Calculated properties

Si, interstitial O complexed with Au at a substitutional site, charge state -1 by r2SCAN (remark: such values missed their lab check; one k-point can split like atoms by about 0.3 eV; the frozen core may make Si's shifts 10 to 20% too large) → initial-state Si 2p core-level shift (CLS) in binding energy vs. pristine bulk, mean over 2 atoms 4.1 Å from the defect centre -0.45 eV, initial-state Si 2p core-level binding energy shift relative to the pristine crystal, averaged over 2 atoms at 4.7 Å from the defect center (lower value of 2 inequivalent site types at that distance) -0.36 eV, initial-state Si 2p core-level shift (CLS, binding-energy scale) from pristine bulk for one atom in the shell 4.7 Å from the defect center, higher in value of the shell's 2 site classes -0.26 eV, ΔE$_{B}$(Si 2p) w.r.t. perfect bulk (initial-state approx., 1 atom, 4.9 Å from defect center) -0.10 eV
OH-terminated α-Al$_{2}$O$_{3}$(0001) with 15.3 bridging OH nm⁻², band of the bend of OH bonded to two Al (the highest in wavenumber of 3 such; 4 modes per cell) at the reacting site before the step O-H* + O-HfCl3* → (O)2HfCl2* + HCl (earlier: HfCl4 binds at O-H and loses Cl as HCl), A$_{cell}$ = 1.4 nm² by r2SCAN+rVV10 (remark: such values missed their lab check in r2SCAN+rVV10) → min. harmonic freq. in the band 918 1/cm, highest harmonic frequency in the band 981 1/cm, harmonic vibrational wavenumber for light polarised along the surface normal 941 1/cm, harmonic vibrational wavenumber for polarisation in the surface plane 947 1/cm
W(NtBu)2(NMe2)2 adsorbed on α-cristobalite SiO2(101) with 2.4 OSiMe3 and 2.4 OH per nm², coverage 0.61 per nm², intact by r2SCAN+rVV10 (remark: not checked against measurements; one of several forms of this termination) → ΔE$_{ads}$ (negative means binding) -0.83 eV
Ta [Im-3m], Ru solute–vacancy exchange jump into a neighboring Ta site, hop length 2.86 Å, hop vector (0.5, 0.5, 0.5) in units of the lattice vectors a, b, c by PBEsol (remark: not checked against measurements) → saddle-point energy relative to the initial state 1.31 eV
InP(110)-supported Cu_4 cluster (bare support), best structure from the search, no reaction with the substrate by HSE06+D3(BJ)//r2SCAN+rVV10 (remark: the same calculation in r2SCAN+rVV10 missed its lab check; an atom lies within the surface; rests on an intact structure that is metastable against reacting with the surface) → E$_{b}$/n relative to isolated gas-phase atoms (positive = bound) 2.91 eV, E$_{frag}$ (2 + 2 atoms, fragments adsorbed) 0.27 eV
unsupported 2-cation-layer slab model of the brookite TiO$_{2}$ (100) surface, hkl relative to a 9.2 Å × 5.4 Å × 5.1 Å cell, unpassivated by r2SCAN+rVV10 (remark: not checked against measurements; the film left that phase as it relaxed, and what it became depends on the search) → mean cation–O bond length for 2-coordinate O at the surface 1.81 Å, mean Bader charge of 2-coordinate oxygen at the surface -1.05 e, mean cation–O bond length for 3-coordinate O at the surface 1.98 Å, mean Bader charge of 3-coordinate oxygen at the surface -1.19 e
Si–O cleavage reaction of Si(OH)$_{3}$-OH with HF$_{2}$⁻ (solvent: water), 3 added explicit waters, c(etchant) = 1 mol/L, along the associative path by ωB97M-V/C-PCM//B3LYP-D4 (remark: this method missed its lab check) → ΔG of the product complex vs. separated reactants (25 °C) -4.3 kJ/mol
CoCl2(10-14), top Co atom (originally bonded to 5 Cl) carrying 2 HCOO (the surface has 2 Cl fewer), 1.49 nm² cell by r2SCAN+rVV10 → Bader charge q of the cobalt atom 1.30 e, total ligand charge from Bader analysis -1.39 e, outward relaxation of the Co atom 0.22 Å, d$_{min}$(Co–surface) 2.28 Å, number of unbroken bonds between the Co atom and the surface 3
MgO, diffusion of interstitial Na, path: the lowest for long-range travel, charge +1 by r2SCAN (remark: a rival form or path lies close; not checked against measurements) → energy barrier to migration with the cell volume changed hydrostatically by -1.5% 0.370 eV, energy barrier to migration with the cell volume changed hydrostatically by +1.5% 0.307 eV, minimum hopping barrier among orientations at ε$_{biaxial}$ = -2% in the (001) plane 0.247 eV, activation energy for migration in the most favorable orientation, uniaxially stressed along [110] to -1% strain 0.295 eV, activation energy for migration in the most favorable orientation, uniaxially stressed along [110] to +1% strain 0.183 eV
H⁻ formation from gaseous C$_{2}$HF by electron-induced ion-pair dissociation, leaving C$_{2}$F⁺, parent molecule: fluoroacetylene by ωB97M-V//ωB97X-D3(BJ) (remark: not checked against measurements) → thermodynamic threshold (T = 0 K) 15.92 eV
C-covered Ni(111) surface (atomic C adlayer), lateral cell area: 0.85 nm² by RPBE//rev-vdW-DF2 (remark: not checked against measurements; the surface itself rearranges; lies above a mixture of thinner and denser layers in rev-vdW-DF2) → average formation energy per adsorbate with respect to CH$_{4}$ and H$_{2}$ gases, 7.1 adsorbates/nm² 2.06 eV
HfCp(NMe2)3 adsorbed on fluorinated monoclinic HfO2(-111), with 18.3 F per nm², adsorbed without dissociation, 0.76/nm² by RPBE-D3//r2SCAN+rVV10 (remark: not checked against measurements; the surface is metastable, as it has a lower form; a bond of the surface opens) → ΔE$_{ads}$ (negative means binding) -2.17 eV
gas-phase reaction between MoO$_{2}$Cl$_{2}$ and HCl yielding the addition product MoO(OH)Cl$_{3}$ by ωB97X-D3(BJ) → hydrogen–chlorine distance across the broken bond in the product 3.17 Å, MBO of the broken H–Cl bond in the product 0.00, new Mo–Cl bond length in the product 2.29 Å, Mo–Cl Mayer bond order in the product (new bond) 1.02, new H–O bond length in the product 0.97 Å, H–O Mayer bond order in the product (new bond) 0.93
the reaction Al(CH3CH(CH2)CH3)3Cl* + TiCl3* → Al(CH3CH(CH2)CH3)2Cl* + Ti(CH3CH(CH2)CH3)Cl3* on Al-terminated γ-TiAl(110) by harmonic transition-state theory on RPBE//rev-vdW-DF2 (remark: may include the slab's own magnetism) → log10 of the forward rate constant in s⁻¹ at 200 °C, per site at unit coverages 3.2, log10 of the forward rate constant in s⁻¹ at 300 °C, per site at unit coverages 4.8, log10 of the forward rate constant in s⁻¹ at 400 °C, per site at unit coverages 5.9
amorphous In-Ga-Zn oxide (In:Ga:Zn = 1:2:1), O atom (bonded to 2 Ga and 1 Zn; 2.83 Å from the defect) at an O vacancy (charge +2; the missing O was bonded to 3 Ga; nearest metals Ga at 2.0 Å, Ga at 2.1 Å, Ga at 2.2 Å, Zn at 2.7 Å and Zn at 3.1 Å) by r2SCAN (remark: such values missed their lab check; a learned potential made the glass) → nuclear quadrupole coupling constant C_Q of ¹⁷O 4.29 MHz, asymmetry parameter of the nuclear quadrupole interaction 0.17
bond cleavage in CH$_{3}$NH* yielding CH$_{2}$NH* + H* on ε-TaN(10-11) terminated by N atoms by harmonic transition-state theory on rev-vdW-DF2 (remark: this method missed its lab check on barriers) → log₁₀ of the forward rate constant k$_{f}$ (s⁻¹) at 200 °C 3.6, log₁₀ of the forward rate constant k$_{f}$ (s⁻¹) at 300 °C 5.2, log₁₀ of the forward rate constant k$_{f}$ (s⁻¹) at 400 °C 6.2, log10 of the backward rate constant in site⁻¹ s⁻¹ at 300 °C and unit coverages -2.7
bare RuAl(110), Cl atom (bonded to Si) of intact adsorbed SiHCl3, coverage 1.00 per nm² by PBEsol ΔSCF on r2SCAN+rVV10 geometries (remark: not checked against measurements; at best metastable, as a reacted form is lower; the hole is probably overscreened in this small cell; a charge-transfer final state, so the main line may lie higher) → ΔBE(Cl 2p3/2) vs. Cl bonded to Si in SiHCl$_{3}$(g) (adsorbate-free surface work function Φ added) -1.17 eV
GaN (0001) surface, 2×2, Ga adatoms, otherwise adsorbate-free, reaction SiH4(g) → SiH3* + H* (dissociative adsorption; SiH3 goes to the Ga adatom and H to the Ga rest atom) at an adatom and the nearest rest atom (bare Ga and bare Ga), lateral cell area of 1.05 nm² by r2SCAN+rVV10 (remark: not checked against measurements; other bonds change too; the product isn't quite the equation's) → E(product) − E(separated reactants) -1.38 eV
clean (0001) facet of Ru, NH3 adsorbed on a full inhibitor layer of butanethiol (bound by BuSH → C4H9S* + ½ H2; 5.7 per nm²), surface cell area 1.57 nm², p = 10 Pa by transition-state theory on rev-vdW-DF2//r2SCAN+rVV10 (remark: r2SCAN+rVV10 missed its lab check on layers' densities and losses; includes a rearrangement of the surface) → log10 θ$_{mol}$,eq (fractional, non-reactive) at 250 °C -13.3
amorphous 2:1:1 indium-gallium-zinc oxide, O atom (bonded to 4 In; 3.66 Å from the defect) at interstitial H (charge +1; as a hydroxyl; nearest metals Ga at 2.5 Å, Zn at 2.6 Å, In at 2.7 Å, Zn at 2.8 Å and In at 3.0 Å) by HSE06 on r2SCAN geometries (remark: such values missed their lab check; a learned potential made the glass; includes a lasting rearrangement of the glass) → nuclear quadrupole coupling constant C_Q of ¹⁷O 3.43 MHz
the gas-phase dissociative electron attachment e⁻ + WO2F2 → WO2F⁻ + F by r2SCAN-D4//ωB97X-D3(BJ) (remark: not checked against measurements) → thermodynamic threshold (T = 0 K) 3.87 eV
P42/nmc ZrO$_{2}$ containing 12.5 cation% Al, 6.25 cation% Si and compensating vacancies on 3.12% of O sites, zero stress, one Zr$_{26}$Al$_{4}$Si$_{2}$O$_{62}$ special quasirandom structure (SQS) by r2SCAN+rVV10 → unit-cell volume per cation site 32.55 Å3
4H-SiC, Be incorporated on the Si sublattice, hexagonal Si site, spin moment 1 μB in charge state -1 and 0 μB in charge state -2 by HSE06 (remark: the carrier changes its orbital on the way; from an extrapolated curve; such barriers missed their lab check, and real ones can be far lower) → classical barrier for hole capture at charge state -2 (configuration-coordinate diagram) 0.26 eV
gas-phase dissociative electron attachment e⁻ + Mg(NH2)(NEtMe) → Mg(NEtMe)⁻ + NH2 by CCSD(T)//ωB97X-D3(BJ) (remark: not checked against measurements) → thermodynamic threshold (T = 0 K) 2.48 eV